Simulation summary

Formula; Symmetry; Functional; Remark; Result
Ti12Al3Ge; Pmmm; DFT-r2SCAN; -; "average Bader volume of Ti 14.3 Å^3; average Bader volume of Al 23.1 Å^3; average Bader volume of Ge 24.5 Å^3"
V4WAl; Cmmm; DFT-r2SCAN; -; "elastic tensor component C11 312 GPa; elastic tensor component C12 123 GPa; elastic tensor component C13 112 GPa; elastic tensor component C22 268 GPa; elastic tensor component C23 118 GPa; elastic tensor component C33 310 GPa"
Y4N2Te2S; #12; r2SCAN+SOC; -; "valence-band spin splitting Δv 0.00 meV; spin-splitting coefficient αVB 0.00 eV Å; spin-splitting energy ΔE (CB) 0.00 meV; conduction band spin splitting parameter αc 0.00 eV Å"
NiPtSbO6; #102; DFT-HSE06; -; "max abs(m) in Ni atomic spheres 1.77 μB; max abs(m) in Pt atomic spheres 0.34 μB; max abs(m) in O atomic spheres 0.18 μB"
TiAl3C3; P63/mmc; DFT-r2SCAN; -; "mean net atomic charge of Ti from Bader analysis 1.70 e; mean net atomic charge of Al from Bader analysis 2.38 e; mean net atomic charge of C from Bader analysis -2.95 e"
Ti3Cu4In2; #164; DFT-r2SCAN; -; formation energy -0.16 eV per atom
RbTeF5; #62; DFT-r2SCAN; -; bulk modulus 16 GPa
C18H30Br2N6O8; P-1; r2SCAN+rVV10; -; "effective electron mass at 6° to the [10−1] direction 1.3 m0; electron effective mass at 11° from the b axis 6.1 m0; effective electron mass at 22° to the a* axis 28 m0"
NaPuBr6; #148; r2SCAN+U; -; "shortest Pu–Br distance 2.70 angstrom; shortest Na–Br distance 3.00 angstrom"
Li3Ce2MnS6; #12; DFT-r2SCAN; -; "average Bader volume of Li 3.9 Å^3; average Bader volume of Ce 18.6 Å^3; average Bader volume of Mn 12.1 Å^3; average Bader volume of S 30.6 Å^3"
Sr3YCr2O8; #1; r2SCAN+U; -; volume per atom 12.8 Å3/atom
Ce5SmN6; #12; DFT-r2SCAN; -; "average Bader volume of Ce 18.0 Å^3; average Bader volume of Sm 16.8 Å^3; average Bader volume of N 14.8 Å^3"
La2MgPt3Si4; P-4m2; DFT-r2SCAN; -; "mean net atomic charge of La from Bader analysis 1.59 e; mean net atomic charge of Mg from Bader analysis 1.57 e; mean net atomic charge of Pt from Bader analysis -1.83 e; mean net atomic charge of Si from Bader analysis 0.18 e"
Hf4Ru7Ge6; Im-3m; DFT-r2SCAN; -; electronic density of states N(EF) with SO coupling 0.13 per eV per atom
Nb4CoAs; #124; DFT-r2SCAN; metallic, and in good metals electrons carry most of the heat; "K/G 1.91; longitudinal sound velocity 6.25 km/s; shear wave velocity 3.47 km/s; mean acoustic wave velocity 3.87 km/s; Debye temperature (ΘD) 454 K; minimum lattice contribution to the thermal conductivity 1.1 W/m-K"
YCuGa2Al; #119; DFT-r2SCAN; -; formation energy -0.55 eV per atom